Computed values

Q: What does HSE06 give for the (0001) facet of RhCu3Ga3 (#176) (6.2 Å film) (remark: doubtful: it includes the strain energy of another functional's geometry)?
A: The surface energy per unit area is 1.04 J/m^2.

Q: What does LDA give for the (001) facet of Ag8Sn (#139) (8.1 Å film) (remark: doubtful: it includes the strain energy of another functional's geometry)?
A: The surface energy per unit area is 1.19 J/m^2.

Task: estimate the rVV10 result for the (100) facet of BaCa3Pd (#107) (11.4 Å film) (remark: doubtful: it includes the strain energy of another functional's geometry).
Answer: surface energy per unit area 0.54 J/m^2

Task: estimate the LDA result for the (110) surface of Ba2YMoO6 (Fm-3m) (8.8 Å film) (remark: doubtful: it includes the strain energy of another functional's geometry).
Answer: surface energy per unit area 1.52 J/m^2

Task: estimate the r2SCAN result for the (100) facet of Mg3Rh2Zn4 (#12) (16.6 Å film).
Answer: surface energy per unit area 1.49 J/m^2

Task: estimate the optB88-vdW result for the (10-10) facet of Sc2Ni3Zn (#194) (8.6 Å film) (remark: doubtful: it includes the strain energy of another functional's geometry).
Answer: surface energy per unit area 2.12 J/m^2

Task: estimate the PET-OMAD-S (machine-learned potential) result for the (110) facet of Hf3ZrPd2 (#99) (4.6 Å film).
Answer: surface energy per unit area 1.70 J/m^2

Q: What does r2SCAN give for the (001) facet of TaNb11 (#71) (4.9 Å film)?
A: The surface energy per unit area is 2.34 J/m^2.

Q: What does HISS give for the (100) facet of Ni6SiS2 (#107) (5.2 Å film) (remark: doubtful: it includes the strain energy of another functional's geometry)?
A: The surface energy per unit area is 1.32 J/m^2.

Task: estimate the HSE12s result for the (010) surface of ZrPd2Si2 (Cmc21) (11.2 Å film) (remark: doubtful: it includes the strain energy of another functional's geometry).
Answer: surface energy per unit area 1.94 J/m^2

Task: estimate the MACE-MPA-0 (machine-learned potential) result for the (100) facet of PtAl3 (#62) (3.4 Å film).
Answer: surface energy per unit area 1.06 J/m^2

Q: What does PBEsol give for the (110) facet of YTaN2O (#62) (9.2 Å film)?
A: The surface energy per unit area is 1.96 J/m^2.